compound, space group, functional, magnetization M [μ_B/atom]
B2 H3 N1 O3, P21, HSE06+D3, 0.00